First-principles data

crystal; system; functional; remark; Hf 4f7/2 core-level shift with respect to the substrate line [eV]
pristine (001) facet of m-HfO2; "surface Hf atom (bonded to 6 O; 0.8 Å below the adsorbate-free surface's top heavy atom) beside intact adsorbed B2H6, adsorbed at a surface density of 0.95 × 10¹⁴ per cm²"; HSE06 ΔSCF on r²SCAN+rVV10 geometries; "its lab check passed, but had no case like this; the surface is metastable, as it has a lower form; at best metastable, as a reacted form is lower; a bond of the surface opens; less sure for a transition metal in a compound"; -0.18